First-principles data

Compound	Method	Remark	σ of the lowest single-hop migration energy Em of N2 over void-adjacent sites (q = 0) [eV]
molecule of N2 occupying an interstice in an amorphous oxide of Ga and Zn in the atomic ratio 5:1	DD-PBE0	a learned potential made the glass; not checked against measurements; a lower hop is often missed; one hop doesn't show how mobile it is	0.84